Q: What does MACE-MPA-0 (machine-learned potential) give for Cu1 Se2 Y1 [C2/m]?
A: The bulk elastic modulus is 49 GPa.

Q: What does PET-OMAD-S+D3(BJ) (machine-learned potential) give for S1 Sb4 Se4 Te1 [P2/m]?
A: The bulk elastic modulus is 50 GPa.

Q: What does HSE06 give for Ba1 Ga2 La1 O6 [Fm-3m]?
A: The bulk elastic modulus is 167 GPa.

Q: What does rVV10 give for Mo2 S5 Se1 V1 [P3m1]?
A: The bulk elastic modulus is 54 GPa.

Task: estimate the MACE-MPA-0 (machine-learned potential) result for Al2 Ga1 In1 O6 [R3m].
Answer: bulk elastic modulus 183 GPa

Task: estimate the PET-MAD-S 1.6 (machine-learned potential) result for C1 N3 Nb2 Ta2 [P3m1].
Answer: bulk elastic modulus 266 GPa

Q: What does PBEsol give for C1 Nb1 Ru1 Ta1 [P-6m2]?
A: The bulk elastic modulus is 268 GPa.

Task: estimate the GAM result for Lu1 O3 Y1 [P2/m].
Answer: bulk elastic modulus 137 GPa

Task: estimate the r2SCAN result for Ba2 Nb1 O6 Ta1 [Fm-3m].
Answer: bulk elastic modulus 188 GPa

Task: estimate the r2SCAN result for Ga2 P2 Sr1 [P63/mmc].
Answer: bulk elastic modulus 68 GPa

Task: estimate the PBEsol result for RbKSe [P4/nmm].
Answer: bulk elastic modulus 16 GPa

Q: What does PBEsol give for In2 Ir3 Zr2 [R-3m]?
A: The bulk elastic modulus is 165 GPa.

Q: What does PET-OMAD-S (machine-learned potential) give for Al1 In1 Se3 [R3c]?
A: The bulk elastic modulus is 70 GPa.

Task: estimate the rev-vdW-DF2 result for B3N2P [R32].
Answer: bulk elastic modulus 58 GPa

Q: What does SevenNet-l3i5 (machine-learned potential) give for F2 Ge4 K1 Mg2 Na1 O10 [C2/m]?
A: The bulk elastic modulus is 42 GPa.

Q: What does PBEsol give for Al4 As4 Cd1 O4 Zn3 [P1]?
A: The bulk elastic modulus is 83 GPa.

Q: What does PET-OMat-S (machine-learned potential) give for C2 Lu4 P1 Sn1 [P-6m2]?
A: The bulk elastic modulus is 86 GPa.

Q: What does PET-MAD-S 1.6 (machine-learned potential) give for As1 Br5 I1 In1 Na2 [P1]?
A: The bulk elastic modulus is 17 GPa.

Task: estimate the AM05 result for Cd1 Cu2 S4 Ti1 [I-42m].
Answer: bulk elastic modulus 78 GPa

Q: What does rigid-ion Morse (force field) give for Mg1 O4 Sn1 Zn1 [Imma]?
A: The bulk elastic modulus is 152 GPa.

Task: estimate the SevenNet-0 (machine-learned potential) result for Fe1 Pb1 Ru1 Zr1 [F-43m].
Answer: bulk elastic modulus 157 GPa

Q: What does PBEsol give for Al4 As3 Ga2 N3 [Cm]?
A: The bulk elastic modulus is 100 GPa.

Q: What does PET-OMat-S (machine-learned potential) give for Nb3Mo3NiAl [Pmm2]?
A: The bulk elastic modulus is 186 GPa.

Q: What does rigid-ion Morse (force field) give for Mg4 O5 Zn1 [Immm]?
A: The bulk elastic modulus is 172 GPa.

Task: estimate the MACE-MPA-0 (machine-learned potential) result for Al1 Mg2 Rh4 Si1 [P4/mmm].
Answer: bulk elastic modulus 171 GPa

Task: estimate the PET-OMat-S (machine-learned potential) result for Al2 Pb1 S4 [I422].
Answer: bulk elastic modulus 37 GPa

Task: estimate the MACE-MPA-0 (machine-learned potential) result for Hf1 S8 Sn2 Zr1 [I-4m2] (remark: doubtful: the cell is unstable against strain in DFT).
Answer: bulk elastic modulus 76 GPa

Task: estimate the PBEsol result for LiCdSBr [P3m1].
Answer: bulk elastic modulus 36 GPa

Task: estimate the SevenNet-0 (machine-learned potential) result for KCO3 [R-3c].
Answer: bulk elastic modulus 18 GPa

Q: What does SevenNet-l3i5 (machine-learned potential) give for Pb4 S1 Se2 Te1 [R3m]?
A: The bulk elastic modulus is 44 GPa.

Q: What does PBEsol give for L21 TiCu2In?
A: The bulk elastic modulus is 135 GPa.

Task: estimate the PBEsol result for P4 Sr1 [P21/c].
Answer: bulk elastic modulus 45 GPa